- hexagonal potassium copper sulfide (KCuS) [P6<sub>3</sub>/mmc, no. 194], neutral S-site vacancy (VS), 24-atom cell, μ<sub>i</sub> = μ<sub>i</sub>(pure element): DFT-PBEsol formation energy 3.65 eV
- BeO [P63/m], neutral Be interstitial, 36-atom cell, Be-rich: PBEsol+D3(BJ) (remark: doubtful: it includes the strain energy of another functional's geometry) formation energy 2.28 eV
- tetragonal intermetallic Cd<sub>3</sub>PtAu<sub>2</sub> [P4/mmm, no. 123]: DFT (r2SCAN) electronic density of states near the Fermi level (within about 0.4 eV) 0.295 states/eV per atom
- monoclinic Mg<sub>2</sub>PbGe<sub>3</sub>Sn<sub>2</sub>Se<sub>8</sub> [C2/m, no. 12]: DFT-PBEsol (remark: doubtful: the cell and its end members may not have kept one structure) alloy formation enthalpy from the Cmmm parent compounds MgPb<sub>2</sub>SnSe<sub>4</sub> and MgGe<sub>2</sub>SnSe<sub>4</sub> 0.396 meV/atom
- cubic spinel Zn<sub>2</sub>GeO<sub>4</sub>: DFT-PBEsol ΔH<sub>f</sub> -1.59 eV atom⁻¹
- orthorhombic hafnium titanium nitride (Hf<sub>2</sub>Ti<sub>2</sub>N) [Cmmm, no. 65]: N12-SX calculated energy gap 0.00 eV
- triclinic indium aluminum phosphide (In<sub>5</sub>Al<sub>2</sub>P<sub>7</sub>) [P1, no. 1], Zn on the In site (ZnIn) (site 2 of 5), 1 of 10 replaced: DFT (r2SCAN) calculated maximum bandgap in the neighbourhood of the Fermi energy 1.687 eV, calculated gap between the highest occupied and lowest unoccupied levels 0.000 eV
- hexagonal intermetallic MgLaCu [P-62m, no. 189], neutral La-on-Cu antisite (LaCu) (9-fold site), 27-atom supercell: DFT-PBEsol electronic density of states near the Fermi level (within about 0.4 eV) 0.866 states/eV per atom
- (010)-oriented monoclinic Ag<sub>2</sub>GeS<sub>3</sub> surface [Cc, no. 9], 18.1 Å slab: rev-vdW-DF2 conduction band minimum below the vacuum level 4.84 eV
- half-Heusler MnPtSn [F-43m]: PET-OMat-S (machine-learned potential) speed of sound (longitudinal, polycrystalline) 3.709 km s⁻¹, polycrystalline transverse sound velocity 1.508 km s⁻¹, Debye temperature (elastic) 187.4 K
- Al2S3 [R-3], neutral Li interstitial, 70-atom cell, Al-rich: hybrid DFT (HSE06) (remark: doubtful: it includes the strain energy of another functional's geometry) formation energy -0.11 eV
- triclinic intermetallic CaAu<sub>10</sub>Cu<sub>2</sub> [P-1, no. 2], neutral Au-site vacancy (VAu) (12-fold site), 26-atom supercell: DFT-PBEsol electronic density of states near the Fermi level (within about 0.4 eV) 0.294 states/eV per atom
- tetragonal intermetallic Nb<sub>2</sub>CoIr<sub>5</sub> [I4/mmm, no. 139]: hybrid DFT (HSE06) calculated energy gap 0.00 eV
- Zn2SeTe [Pmm2], Sb substituting for Se (site 2 of 2), 1 in 6: DFT (r2SCAN) a-axis length 4.214 Å, cell length b 12.30 Å, unit cell dimension c 6.019 Å, average distance from the dopant site to its 4 nearest neighbors 2.590 Å, relative change in volume per atom 1.736 %
- (110)-oriented tetragonal intermetallic Sc<sub>2</sub>PdCu surface [P4/mmm, no. 123], 6.9 Å slab: r²SCAN+SOC electronic density of states near the Fermi level (within about 0.2 eV) 0.862 states/eV per atom
- CsSnF3 [Pnma], (010) surface, 9.0 Å film: DFT-PBEsol mean distance to the closest neighbouring atom 2.232 Å, film thickness measured between the outermost atomic centers 7.323 Å, minimum interatomic distance 2.052 Å